compound, symmetry, case, experiment, functional, remark, result
ScSbSe3, P21/m, -, -, PBEsol, -, volume 26.5 Å³/atom
C15 NbCo2, Fd-3m, +2% uniaxial strain along [111], -, HSE06, without LO-TO splitting, highest optical phonon frequency at Γ 383 cm-1
WRhCu4, F-43m, -, -, r2SCAN, -, resistivity ρ at 300 K 73.1 μΩ·cm
ZnCsAs, P63/mmc, -, -, WC, -, electron effective mass m* 0.04 m_e
Cd2HgBeS4, R3m, -, -, r2SCAN, -, volume 22.6 Å³/atom
In2Rh3Mg, P-3m1, -, -, r2SCAN+SOC, -, density of states within about 0.2 eV of the Fermi energy 0.241 states/eV per atom
Zn2Ag4Ge, Cmmm, -, -, PBEsol, -, θD from elastic constants 246.3 K
ZnBeMgTe3, Imm2, -, -, HSE06, -, volume 28.1 Å³/atom
AlCuTa, P4/nmm, -, -, optB86b-vdW, -, volume 15.4 Å³/atom
Y2ZrP3, I4/mmm, -, -, WC, -, density of states within about 0.2 eV of the Fermi energy 0.270 states/eV per atom
Pb2ZnMgAs4, I-4, -, -, AK13, -, "calculated direct gap Eg,dir 0.148 eV"
tantalum pentoxide, C2/m, -, "Ta2O5 (phase not stated): formation enthalpy = -2090 kJ/mol, or -3.09 eV/atom (298 K)", PBEsol, doubtful: a label or description may not fit the structure that was computed, formation energy -2.71 eV/atom